With r2SCAN, we obtain for spinel CdIn2S4 a r2SCAN electronic dielectric constant of 6.36. Experimentally, it has an electronic permittivity of 6.5.